Simulation summary

Magnesium at the aluminum position adjacent to calcium at the aluminum position in wurtzite aluminum nitride (charge 0, spin 1, about Cs symmetry, nucleus: N with 4 Al at 1.86 to 1.90 Å, 2.79 Å from the atom with the most spin, mean of 2 alike) was studied in PBEsol on HSE06 geometries (remark: the ground state is unsure), where its isotropic part of the nitrogen-14 hyperfine tensor equals 0.94 MHz, its dipolar hyperfine coupling T of ¹⁴N (A∥ = A_iso + 2T) equals 1.90 MHz and its integrated spin magnetization in the atom's Voronoi volume equals 0.072 electrons.